Simulation summary

formula	system	method	remark	result
bare W(110)	reaction [C4H9S]* + WCl5 → Cl* + [C4H9S]WCl4 at a full inhibitor layer of butanethiol (bound by BuSH → C4H9S* + ½ H2; 6.1 per nm²), 1.48 nm² cell, gas at 10 Pa	transition-state theory on optB88-vdW//r2SCAN+rVV10	not checked against measurements; a higher saddle may lie on the way; an inhibitor lifts off the surface, over an unknown barrier; from a constrained structure, not a true saddle; includes a rearrangement of the surface; the top may be a constrained point on the way into the layer; with estimated vibrations	log10 of the back-reaction rate constant in s⁻¹ at 400 °C 8.9; log10 of the reaction probability at 400 °C -16.8
(0001)-oriented Ru with a (2×2) superstructure of hcp-bound O (one O per four surface Ru atoms)	reaction HfCl4 → HfCl3* + Cl* at a full inhibitor layer of aniline (bound by aniline → C6H6N* + ½ H2; 4.0 per nm²), in-plane cell area 1.76 nm², pressure of the gas 10 Pa	transition-state theory on rev-vdW-DF2//r2SCAN+rVV10	not checked against measurements; an inhibitor lifts off the surface, over an unknown barrier; from a constrained structure, not a true saddle; includes a rearrangement of the surface; other bonds change too; the inhibitors move aside, over an unknown barrier; the top may be a constrained point on the way into the layer; with estimated vibrations	log10 of the back-reaction rate constant in s⁻¹ at 250 °C 1.3